Computed values

| compound | functional | remark | result |
|---|---|---|---|
| melt-quenched amorphous SiO2-B2O3 (molar ratio 69.3:30.7) | r2SCAN+rVV10 | a learned potential made the glass | gravimetric density 2.016 g/cm3; E 36.3 GPa; mean cation coordination number 3.52; bond length averaged over all bonds 1.518 Å; per-atom formation energy -2.78 eV per atom |
| amorphous Si65B35 oxynitride with 22% N | r2SCAN+rVV10 | a learned potential made the glass | gravimetric density 2.279 g/cm3; E 75.1 GPa; mean cation coordination number 3.61; bond length averaged over all bonds 1.579 Å; per-atom formation energy -2.35 eV per atom |
| melt-quenched amorphous SiO2-K2O-MgO (molar ratio 71.8:17.6:10.6) | r2SCAN+rVV10 | a learned potential made the glass | gravimetric density 2.303 g/cm3; E 44.6 GPa; mean cation coordination number 4.87; bond length averaged over all bonds 2.188 Å; per-atom formation energy -2.85 eV per atom |
| melt-quenched amorphous Lu2O3-doped HfO2 (12.4 mol% Lu2O3) | r2SCAN+rVV10 | a learned potential made the glass | gravimetric density 9.381 g/cm3; E 135 GPa; mean cation coordination number 6.33; bond length averaged over all bonds 2.134 Å; per-atom formation energy -3.74 eV per atom |
| amorphous Nb50La35Hf15 oxide | r2SCAN+rVV10 | a learned potential made the glass | gravimetric density 5.925 g/cm3; E 84.3 GPa; mean cation coordination number 6.41; bond length averaged over all bonds 2.212 Å; per-atom formation energy -3.34 eV per atom |
| melt-quenched amorphous Si0.67La0.19Al0.14O0.56N0.85 | r2SCAN+rVV10 | a learned potential made the glass | gravimetric density 3.818 g/cm3; E 148 GPa; mean cation coordination number 4.62; bond length averaged over all bonds 1.994 Å; per-atom formation energy -1.99 eV per atom |
| melt-quenched amorphous La2O3-Nb2O5-Y2O3 (molar ratio 54:36:10) | r2SCAN+rVV10 | a learned potential made the glass | gravimetric density 5.768 g/cm3; E 87.9 GPa; mean cation coordination number 6.74; bond length averaged over all bonds 2.326 Å; per-atom formation energy -3.48 eV per atom |
| melt-quenched amorphous La2O3-ZrO2-Nb2O5 (molar ratio 39.7:52.9:7.4) | r2SCAN+rVV10 | a learned potential made the glass | gravimetric density 5.862 g/cm3; E 92.3 GPa; mean cation coordination number 6.61; bond length averaged over all bonds 2.322 Å; per-atom formation energy -3.64 eV per atom |
| amorphous Ti69Nb19Bi12 oxide | r2SCAN+rVV10 | a learned potential made the glass | gravimetric density 4.828 g/cm3; E 107 GPa; mean cation coordination number 5.75; bond length averaged over all bonds 2.009 Å; per-atom formation energy -3.01 eV per atom |
| melt-quenched amorphous SiO2-GeO2-Y2O3 (molar ratio 67:28.3:4.7) | r2SCAN+rVV10 | a learned potential made the glass | gravimetric density 2.962 g/cm3; E 63.2 GPa; mean cation coordination number 4.14; bond length averaged over all bonds 1.730 Å; per-atom formation energy -2.67 eV per atom |
| amorphous Al36Si31Mg17Zr16 oxynitride with 50% N | r2SCAN+rVV10 | a learned potential made the glass | gravimetric density 3.449 g/cm3; E 162 GPa; mean cation coordination number 4.51; bond length averaged over all bonds 1.914 Å; per-atom formation energy -2.19 eV per atom |
| melt-quenched amorphous Na2O-doped SiO2 (9.3 mol% Na2O) | r2SCAN+rVV10 | a learned potential made the glass | gravimetric density 2.314 g/cm3; E 62.1 GPa; mean cation coordination number 4.20; bond length averaged over all bonds 1.799 Å; per-atom formation energy -2.90 eV per atom |
| amorphous Ge18As5Te40S37 | r2SCAN+rVV10 | a learned potential made the glass | gravimetric density 4.240 g/cm3; E 17.5 GPa; CN_avg 2.44; bond length averaged over all bonds 2.444 Å; per-atom formation energy -0.0914 eV per atom |
| a-Fe57Co20B12Ta11 | DFT-r2SCAN | a learned potential made the glass | gravimetric density 9.306 g/cm3; CN_avg 12.3; bond length averaged over all bonds 2.547 Å; per-atom formation energy 0.0407 eV per atom |
| melt-quenched amorphous ZnO-GeO2-Al2O3 (molar ratio 60.2:32.3:7.5) | r2SCAN+rVV10 | a learned potential made the glass | gravimetric density 4.790 g/cm3; E 86.9 GPa; mean cation coordination number 4.31; bond length averaged over all bonds 1.898 Å; per-atom formation energy -1.89 eV per atom |
| melt-quenched amorphous Si0.67Al0.33O0.73N0.73 | r2SCAN+rVV10 | a learned potential made the glass | gravimetric density 2.904 g/cm3; E 172 GPa; mean cation coordination number 4.08; bond length averaged over all bonds 1.749 Å; per-atom formation energy -2.01 eV per atom |